Calculated properties

We ran hybrid DFT (HSE06) on a stack of amorphous HfO2 between TiN(001) electrodes (interface 1) (remark: one small model of the interface; this method failed its lab check on electron barriers) and found that its p-type Schottky barrier height (Fermi level to oxide VBM) is 4.24 eV.
We ran hybrid DFT (HSE06) on a stack of monoclinic HfO2(010) between Mo(110) electrodes (interface 1) (remark: one small model of the interface; this method failed its lab check on electron barriers) and found that its p-type Schottky barrier height (Fermi level to oxide VBM) is 4.20 eV.
When a TaN(001)/a-Al2O3/TaN(001) MIM stack with an additional O areal density of 4.8 nm⁻² (interface 2) is calculated with DFT-PBEsol (remark: one small model of the interface; the same calculation in HSE06 failed its lab check on electron barriers), the p-type Schottky barrier height (Fermi level to oxide VBM) is 2.32 eV.
When amorphous HfO2 between (0001)-oriented ruthenium electrodes (interface 2) is calculated with LAK (remark: one small model of the interface; the same calculation in HSE06 failed its lab check on electron barriers), the p-type Schottky barrier height (Fermi level to oxide VBM) is 2.34 eV.
We ran DFT-PBEsol on a W(110)/a-Al2O3/W(110) stack with 6.2 additional O atoms per nm² (interface 2) (remark: one small model of the interface; the same calculation in HSE06 failed its lab check on electron barriers) and found that its p-type Schottky barrier height (Fermi level to oxide VBM) is 2.82 eV.
We ran DFT (r2SCAN) on a TiN(001)/a-Ta2O5/TiN(001) MIM stack with an additional O areal density of 5.2 nm⁻² (interface 2) (remark: one small model of the interface; the same calculation in HSE06 failed its lab check on electron barriers) and found that its p-type Schottky barrier height (Fermi level to oxide VBM) is 2.07 eV.
When a stack of monoclinic HfO2(010) between W(110) electrodes with 5.6 more O per nm² (interface 2) is calculated with DFT (r2SCAN) (remark: one small model of the interface; the same calculation in HSE06 failed its lab check on electron barriers), the p-type Schottky barrier height (Fermi level to oxide VBM) is 3.07 eV.
When a W(110)/a-SiO2/W(110) stack with 1.8 additional O atoms per nm² (interface 1) is calculated with DFT-PBEsol (remark: one small model of the interface; the same calculation in HSE06 failed its lab check on electron barriers), the p-type Schottky barrier height (Fermi level to oxide VBM) is 3.49 eV.
When a TiN(001)/a-ZrO2/TiN(001) stack (interface 2) is calculated with hybrid DFT (HSE06) (remark: one small model of the interface; this method failed its lab check on electron barriers), the p-type Schottky barrier height (Fermi level to oxide VBM) is 4.05 eV.